[r2SCAN+rVV10] clean W(110), reaction [S]* + Hf(OtBu)4 → OtBu* + [S]Hf(OtBu)3* (Hf(OtBu)4 = tetrakis(tert-butoxo)hafnium) at a full inhibitor layer of butanethiol (bound by BuSH → C4H9* + S* + ½ H2; 2.7 per nm²), less one molecule per cell,, cell footprint 1.48 nm² (remark: not checked against measurements): reaction energy from the separated reactants to the adsorbed products = -0.49 eV
[LDA] zinc- and niobium-codoped wurtzite GaN, with 4.17% and 2.08% of cation sites occupied, respectively, fully relaxed, one Ga₄₅Zn₂NbN₄₈ SQS, lowest unconstrained polarization switching pathway found for 48 f.u. (remark: not checked against measurements): barrier height for polarization switching = 117.1 meV per formula unit
[r2SCAN ΔSCF on HSE06 geometries] amorphous Al₂O₃ with an amorphous ZrO₂ overlayer, Al atom (bonded to 3 O at 1.82 to 1.98 Å and 1 Al at 2.77 Å; 1.4 Å from the defect's centre; 2.9 Å into the amorphous Al2O3 from the interface) at an O vacancy (charge 0; 3.1 Å into the amorphous Al2O3 from the interface) in a stack (remark: atoms' shifts narrowly missed their lab check; one small model of the interface; includes a wider rearrangement of the stack; the frozen core made Al's shifts 12% off in test molecules): Al 2p binding energy shift with respect to the same atom without the defect = -0.92 eV
[RPBE at r2SCAN's lattice] c-Si, pair made of the oxygen interstitial and the hydrogen interstitial, charge -1, Cs symmetry, local vibrational mode: the 2nd highest of 5, an asymmetric Si-O-Si stretch: harmonic wavenumber for a supercell of 64 lattice sites with single-k-point sampling = 999 cm^-1
[DD-PBE0] defect of charge +2 consisting of holes self-trapped as a peroxide in an amorphous oxide of indium, gallium and zinc in the atomic ratio 1:4:1, located within a few Å of an O atom contributing to the VBM, whose bonds were originally 1.90 Å to Ga and 1.91 and 1.98 Å to Zn, εF at the CBM, relative to the defect-free host (remark: a learned potential made the glass; not checked against measurements, and a related check on crystals missed; one site in one model; includes a lasting rearrangement of the glass): formation energy at charge +2 = 5.67 eV
[PBEsol on r2SCAN geometries] RuAl [Pm3̄m], magnesium incorporated on the ruthenium sublattice, element-rich limits at μi = μi(pure element) or where a vacancy formation energy reaches zero, other compounds neglected (remark: not checked against measurements): solution energy of Mg under Ru-rich conditions, relative to bulk Mg = 0.86 eV, solution energy of Mg under Al-rich conditions, relative to bulk Mg = -0.40 eV
[ωB97M-V//ωB97X-D3(BJ)] gas-phase dissociative ionization e⁻ + HfCl4(PMe3) → HfCl3(PMe3)⁺ + Cl + 2 e⁻ (remark: not checked against measurements): thermochemical threshold at 0 K = 10.62 eV
[r2SCAN+rVV10 with PBEsol's Born charges and ε∞] perovskite CaTiO3 with 1 La for Ca and 1 N for O in 8 formula units, lowest arrangement found, stress-free, space group P1, pseudocubic axes a ≤ b ≤ c, single domain at 0 K and fixed strain (remark: this method missed its lab check; functionals disagree on how polar it is; the cell is polar, so this may be a frozen ferroelectric's response; r2SCAN+rVV10 overestimates undoped CaTiO3's permittivity): smallest principal static dielectric constant εs,min = 151, intermediate principal component of the diagonalized static dielectric tensor = 195, largest eigenvalue of the static dielectric tensor = 322
[r2SCAN-D4//ωB97X-D3(BJ)] gas-phase dissociation SnH2(OMe)2 → SnH2(OMe) + OCH3 (remark: not checked against measurements): bond dissociation energy at 0 K = 3.07 eV
[PBE0-D3(BJ)//ωB97X-D3(BJ)] the reactant complex of the gas-phase reaction HfCpCl3 + Si(OH)(OSiH3)3 → Hf(OSi(OSiH3)3)Cl3 + CpH, singlet; second reactant: a molecular model of a lone silanol; surface modeled: silica (remark: not checked against measurements): enthalpy minus the summed enthalpies of the isolated reactants, all at 298 K = -58.3 kJ/mol
[r2SCAN] In-Ga-Zn oxide (amorphous, 1:3:2 metal atomic ratio), O atom (bonded to 1 In and 3 Zn; 3.96 Å from the defect) at an O vacancy (charge +2; the missing O was bonded to 1 In and 3 Ga; nearest metals Ga at 2.2 Å, In at 2.3 Å, Ga at 2.5 Å, Ga at 2.6 Å and Ga at 3.0 Å) (remark: not checked against measurements; a learned potential made the glass; without the cell's charged background, about 0.2 eV higher per unit of positive charge; with the core hole its sign may differ): initial-state chemical shift of the O 1s binding energy from its mean in the defect-free film = -0.31 eV, ΔEB(O 1s, initial state) with respect to the same site in the defect-free cell = -0.14 eV
[ωB97M-V//ωB97X-D3(BJ)] the gas-phase dissociative ionization e⁻ + Mo(cod)(CO) → Mo(cod) + CO⁺ + 2 e⁻, cod: 1,5-cyclooctadiene (remark: not checked against measurements): thermochemical threshold at 0 K = 15.61 eV
[optB88-vdW//r2SCAN+rVV10] SiOCH, modeled as methylated amorphous SiO₂ with 2.8 Si-CH₃ and 1.4 OH per nm², reaction C-H* + RuO4 → C-(RuO4·H)* at a full inhibitor layer of methanesulfonic acid (bound by MeSO3H + OH* → CH3SO3* + H2O; 0.7 per nm²), cell footprint 1.45 nm² (remark: not checked against measurements; one patch of a glass that a learned potential made; the slab may have a lower form): ETS relative to the separated reactants = 0.74 eV, energy barrier with respect to the adsorbed state = 1.35 eV, change in transition-state energy due to the inhibitor (inhibited − uninhibited, most favorable site on each) = 0.06 eV, reaction energy from the separated reactants to the adsorbed products = -0.59 eV
[r2SCAN+rVV10] Si₄₀C₄₄H₆₀ model of a-SiC:H at 42 at% H, one CO molecule, one cell, at the bottleneck, ring composition Si10C10, d(center–nearest atom, pristine glass) = 1.61 Å, contact d_min = 1.85 Å (C···H) (remark: the glass is a bond-switching model; for the intact gas, which may also react with the glass): length of the diffusive jump over the energy barrier = 5.6 angstrom, greatest start-to-end displacement of an atom of the glass matrix in the activated hop = 2.4 angstrom, ETS − E(shallower site) for that single hop at coarser settings = 1.15 eV, activation energy for that single hop out of the deeper well (coarser computational settings) = 2.09 eV
[ωB97X-D3(BJ)] the transition state of the gas-phase reaction SiCl3(CH2CH2CH3) + SiH3OH → SiCl2(OSiH3)(CH2CH2CH3) + HCl, singlet path; second reactant: a molecular model of a lone silanol, in its smallest model; surface modeled: silica: forming H–Cl bond length = 1.76 angstrom, MBO(H···Cl) for the bond being formed = 0.34
[PBE0-D3(BJ)] gas-phase reaction Pt(CH3)2(CO)2 → Pt(CO)2 + C2H6 (remark: the same calculation in ωB97M-V missed its lab check on main-group barriers): single-step activation enthalpy at 298 K = 186.5 kJ/mol, activation entropy at 298 K and 1 bar (one step) = -11 J/(mol K)